First-principles data

We ran PBEsol on AuPtTi₂ in P4/mmm, tetragonal and found that its density is 13.09 g/cm³, its mean distance to the nearest neighbour is 2.780 Å, its lattice constant a is 3.931 Å, its lattice constant c is 4.003 Å and its mean distance from the Au site to its 12 nearest neighbours is 2.797 Å.
We ran LDA+U on LiNbO3-type magnesium titanate in R3c, rhombohedral and found that its calculated band gap is 3.49 eV. Measurements on MgTiO3 (geikielite, R-3) find a band gap of 3.7 eV.
We ran LC-ωPBE on ZnSnS₂ in R3m, rhombohedral (+1.5% biaxial strain in the (0001) plane, other dimensions held) and found that its calculated smallest direct gap is 6.053 eV.
When Ag₅Au in P4/mmm, tetragonal is calculated with PET-OMAD-S (machine-learned potential), the volume is 16.6 Å³ per atom.